Simulation summary

## Cs$_{2}$BaSrTe$_{2}$F$_{2}$ (P4mm)
SevenNet-0 (machine-learned potential) results
remark: doubtful: the cell and its end members may not have kept one structure
mixing energy relative to CsBaTeF and CsSrTeF in the P4/nmm structure: 4.982 meV per atom